| crystal | symmetry | functional | remark | E_f [eV/atom] |
|---|---|---|---|---|
| La2Cu4ZnHg3 | C222 | r2SCAN | - | -0.2 |
| Nb4InZnC2 | P-6m2 | SCAN | - | -0.5 |
| Na2Al2SeS3 | P1 | PBEsol | - | -1.2 |
| NbCu | P4/mmm | PET-MAD-S 1.6 (machine-learned potential) | - | 0.1 |
| HfZrSn2As2 | P4mm | LAK | - | -0.4 |
| AgIn3Ga2S4Se4 | P-4 | HSE06 | - | -0.7 |
| CsK2Bi | Fm-3m | PBEsol | - | -0.4 |
| ScBa2TaO6 | Amm2 | AM05 | - | -3.3 |
| CoGe2 (cobalt digermanide) | I4/mcm | PET-OMat-S (machine-learned potential) | - | -0.1 |
| NbWCN | Pm | HSE06 | doubtful: it includes the strain energy of another functional's geometry | -0.6 |
| YCu4Ag | F-43m | PET-OMat-S (machine-learned potential) | - | -0.2 |
| HfPtZn2 | F-43m | WC | - | -0.6 |
| Ti2Cu2Si2AsP | P4mm | PBEsol | - | -0.6 |
| Ba3Mg2ZnCu6 | C2/m | AM05 | doubtful: it includes the strain energy of another functional's geometry | 0.0 |
| PdGeTe | F-43m | RPA@r²SCAN | doubtful: it includes the strain energy of another functional's geometry | -0.1 |
| Mg4AuAl | I422 | BEEF-vdW | - | -0.2 |